- orthorhombic LiCuIrO4 in Imma: r²SCAN calculated VBM–CBM gap 0.00 eV
- hexagonal ordered YSe0.25S0.75 in P6_3/mmc: HSE calculated VBM–CBM gap 0.00 eV
- rhombohedral MgHgSeS in R3m: DD-r²SCANH with spin-orbit coupling calculated VBM–CBM gap 1.43 eV
- orthorhombic BaAu2GeSe4 in I222: HSE calculated VBM–CBM gap 1.48 eV
- tetragonal Zn3BeS4 in I-42m, start: r²SCAN: GW (G0W0 from r²SCAN) calculated VBM–CBM gap 4.34 eV
- MnAsSe3 in C2/m: HSE calculated VBM–CBM gap 1.54 eV
- monoclinic ZnSb2F8 in C2/m: r²SCAN calculated VBM–CBM gap 4.82 eV
- orthorhombic Tb2In3Pb3 in Pmmm: r²SCAN+rVV10 (remark: 4f levels left out) calculated VBM–CBM gap 0.00 eV
- cubic Ba in Im-3m: r²SCAN calculated VBM–CBM gap 0.00 eV [observed: band gap 0 eV (bcc, a metal, no gap)]
- monoclinic Mg16In7SbP8N32 in Cm: r²SCANh calculated VBM–CBM gap 1.88 eV
- rhombohedral CaZrP2 in R-3m: HSE calculated VBM–CBM gap 0.00 eV
- tetragonal Li2BaSiS4 in I-42m: G0W0 with spin-orbit coupling calculated VBM–CBM gap 4.65 eV